DFT results

| Formula | Space group | Case | Functional | Remark | Net magnetic moment [μB per atom] |
|---|---|---|---|---|---|
| orthorhombic Zr2Fe8SiGe3 | Amm2 | alternating spin-up and spin-down (100) planes | PBEsol | - | 0.04 |
| tetragonal CrPt4 | I4/m | - | r2SCAN | not the ground state | 0.55 |
| La2NiPtO6 | P21/c | spins alternating (001) planes | BEEF-vdW | - | 0.00 |
| Fe2In3 | P-3m1 | +2% biaxial strain in the (0001) plane | HSE06 | - | 1.08 |
| gamma-manganese monosulfide | P63mc | under an applied pressure of 0.5 GPa | HSE06 | not the ground state | 2.50 |
| Hf3CuCo2 | P-3m1 | - | PBEsol | - | 0.08 |
| orthorhombic CoPd2 | Cmcm | two-up, two-down spin sequence | PBEsol | - | 0.00 |
| tetragonal CaCrMnP2 | I-4m2 | - | r2SCAN | doubtful: it relaxed to a cell whose proportions differ from the given one's by over 8% | 0.89 |